Calculated properties

amorphous Si₃N₄ slab with coverages of 4.3 NH₂ nm⁻² and 4.3 NH nm⁻², holding the Mo(cht)(CO)₂ fragment left when Mo(cht)(CO)₃ loses CO, H2 adsorbed, 1.16 nm² periodic slab model; transition-state theory on ωB97M-V//r2SCAN+rVV10 (remark: not checked against measurements; one patch of a glass that a learned potential made; the slab has a lower form); 350 °C rate constant for desorption as the intact molecule, as log10(k/s⁻¹): 13.1; 450 °C rate constant for desorption as the intact molecule, as log10(k/s⁻¹): 13.1
Ru (0001), bare, tricarbonyl(trimethylenemethane)ruthenium adsorbed on a full inhibitor layer of hexanethiol (bound by HexSH → C6H13S* + ½ H2; 5.7 per nm²), less one molecule per cell,, 1.57 nm² periodic slab model; transition-state theory on rev-vdW-DF2//r2SCAN+rVV10 (remark: not checked against measurements; with estimated vibrations); 150 °C rate constant for desorption as the intact molecule, as log10(k/s⁻¹): 12.9
amorphous SiO2 with 4.1 OH per nm², WF6 adsorbed on a full inhibitor layer of acetic acid (bound by AcOH + OH* → C2H3O2* + H2O; 3.4 per nm²), less one molecule per cell,, 1.45 nm² cell; transition-state theory on HSE06-D3(BJ)//r2SCAN+rVV10 (remark: not checked against measurements; one patch of a glass that a learned potential made; the slab has a lower form; with estimated vibrations); 250 °C rate constant for desorption as the intact molecule, as log10(k/s⁻¹): 12.8
Cu (111), bare, tricarbonyl(trimethylenemethane)ruthenium adsorbed on a full inhibitor layer of butanethiol (bound by BuSH → C4H9S* + ½ H2; 6.1 per nm²), less one molecule per cell,, 1.48 nm² periodic slab model; transition-state theory on optB88-vdW//r2SCAN+rVV10 (remark: not checked against measurements; with estimated vibrations); 150 °C rate constant for desorption as the intact molecule, as log10(k/s⁻¹): 9.8; 250 °C rate constant for desorption as the intact molecule, as log10(k/s⁻¹): 11.3; 350 °C rate constant for desorption as the intact molecule, as log10(k/s⁻¹): 12.3
a-Ta₂O₅ (4.7 OH/nm²) bearing O-MoF₅* from O-H* + MoF₆ → O-MoF₅* + HF, H2 adsorbed, 1.27 nm² periodic slab model; transition-state theory on rev-vdW-DF2//r2SCAN+rVV10 (remark: not checked against measurements; one patch of a glass that a learned potential made; the precursor's own reaction is doubtful; the slab has a lower form); 150 °C rate constant for desorption as the intact molecule, as log10(k/s⁻¹): 12.9; 250 °C rate constant for desorption as the intact molecule, as log10(k/s⁻¹): 12.9; 350 °C rate constant for desorption as the intact molecule, as log10(k/s⁻¹): 12.9; 450 °C rate constant for desorption as the intact molecule, as log10(k/s⁻¹): 12.8
pristine (100) surface of TiN, TiCl4 adsorbed on a full inhibitor layer of aniline (bound by aniline → C6H6N* + ½ H2; 4.5 per nm²), 1.78 nm² periodic slab model; transition-state theory on r2SCAN+rVV10 (remark: not checked against measurements; its electronic state is in doubt; the adsorbed precursor has a lower state, perhaps behind a barrier; with estimated vibrations); 150 °C rate constant for desorption as the intact molecule, as log10(k/s⁻¹): 12.3
bare Mo(110), triethylaluminium adsorbed on a full inhibitor layer of butanethiol (bound by BuSH → C4H9S* + ½ H2; 5.9 per nm²), less one molecule per cell,, 1.54 nm² cell; transition-state theory on optB88-vdW//r2SCAN+rVV10 (remark: not checked against measurements; with estimated vibrations); 150 °C rate constant for desorption as the intact molecule, as log10(k/s⁻¹): 9.4; 250 °C rate constant for desorption as the intact molecule, as log10(k/s⁻¹): 11.0; 350 °C rate constant for desorption as the intact molecule, as log10(k/s⁻¹): 12.0
W (110), bare, tetrakis(tert-butoxo)hafnium adsorbed on a full inhibitor layer of acetylacetone (enol) (bound by Hacac → C5H7O2* + ½ H2; 2.7 per nm²), 1.48 nm² periodic slab model; transition-state theory on r2SCAN+rVV10 (remark: not checked against measurements; with estimated vibrations); 150 °C rate constant for desorption as the intact molecule, as log10(k/s⁻¹): 11.7